Crystal; Symmetry; Functional; Arithmetic mean of the Voigt and Reuss shear moduli [GPa]; VRH Young's modulus [GPa]; Highest Γ-point phonon frequency of the simulation cell [cm^-1]; Formation energy referenced to the C222 phases of Zn6S5Se and Cd6S5Se [meV/atom]; Poisson's ratio (Voigt–Reuss–Hill average); Polycrystalline longitudinal elastic wave velocity vl [km/s]
Zn5CdS5Se; P2; PET-OMAD-S (machine-learned potential); 29.39; 77.41; 320.6; 8.274; 0.317; 4.903